Simulation summary

We ran optB88-vdW//rev-vdW-DF2 on SiH3SiHSiH3* on acac-precovered CoSi(100) (mixed Co–Si termination, 2.6 acac ligands/nm²) (1.56 nm² cell, acac: acetylacetonate) (remark: the same calculation in rev-vdW-DF2 missed its lab check on clean surfaces; the clean surface's cell may differ in width) and found that its change in adsorption energy relative to the clean surface (positive = weaker binding) is 2.05 eV.

We ran DD-PBE0 on HSE06 geometries on Cu on Zn's site next to S on O's site in wurtzite ZnO [P63mc] (charge +1, spin 1, about Cs symmetry, nucleus: Cu with 3 O at 1.88 to 1.90 Å and 1 S at 2.24 Å, part of the defect and with the most spin) (remark: transition-metal guests' couplings missed their lab check; the orbital term is left out, and may be large) and found that its dipolar ⁶³Cu hyperfine coupling A_dip (A∥ = A_iso + 2A_dip) is -43.7 MHz.

When the reaction Zr(N(CH3)2)4* + H* → Zr(N(CH3)2)3* + HN(CH3)2* on Al-terminated D023-ZrAl3(110) is calculated with RPBE//rev-vdW-DF2, the activation energy relative to the separately adsorbed reactants is 1.30 eV.

When one impact of a neutral 25 eV Ar atom on β-Si3N4(0001) with 6.0 NH2 and 6.0 NH per nm², after adding 5.3 HCl per nm² (incident along the normal, aimed at a point 0.1 Å from the highest Si atom, on a line that passes 1.22 Å from H 4.1 Å above the top and 0.33 Å from H 3.1 Å above the top, slab at 0 K, at the moment of the greatest force on the projectile) is calculated with PBEsol on r2SCAN geometries (remark: not checked against measurements; one trajectory, not a mean), the PE vs. resting slab + distant projectile is 5.57 eV.

We ran PBEsol on HSE06 geometries on the hafnium–hafnium complex (HfAl–HfAl) in wurtzite AlN (charge +1, spin 1/2, about Cs symmetry, nucleus: Al with 4 N at 1.86 to 1.90 Å, 3.15 Å from the atom with the most spin, mean of 2 alike) (remark: the isotropic part lacks core polarization) and found that its a_iso(²⁷Al) is 19.3 MHz and its ²⁷Al dipolar hyperfine coupling b (A∥ = a_iso + 2b) is 0.83 MHz.

We ran r2SCAN meta-GGA on a Ga atom (bonded to 5 O; 3.89 Å from the defect) at interstitial H (charge -1; as H on metal; nearest metals Ga at 1.6 Å, Zn at 1.9 Å, Ga at 3.0 Å, Ga at 3.2 Å and Ga at 3.2 Å) in amorphous GaZnO_x (Ga/Zn = 5/1) (remark: not checked against measurements; a learned potential made the glass; usually not the lowest form at this charge; without the cell's charged background, about 0.2 eV higher per unit of positive charge; with the core hole its sign may differ) and found that its ΔEB(Ga 1s, initial state) with respect to the pristine-film Ga average is -0.39 eV and its initial-state Ga 1s core-level binding energy shift relative to the same atom in the defect-free structure is 0.02 eV.

We ran RPBE on r2SCAN geometries on Ga migration by the vacancy mechanism in IrO2 [P42/mnm] (on Ir's site, paired with a vacancy of Ir) (remark: the same calculation in r2SCAN missed its lab check) and found that its diffusion activation energy at constant vacancy concentration is 4.15 eV.

When an O atom (in a molecule with no bond to the surface; bonded to H and C; accepting 2 H bonds from O, donating an H bond to O) of intact adsorbed BuOH on hydroxylated α-Al2O3(0001) (15.3 bridging OH/nm²) (θ = 0.73 nm⁻²) is calculated with PBEsol ΔSCF on r2SCAN+rVV10 geometries (remark: not checked against measurements), the core-level O 1s binding-energy shift (relative to O bonded to H and C in gaseous BuOH) is -1.95 eV.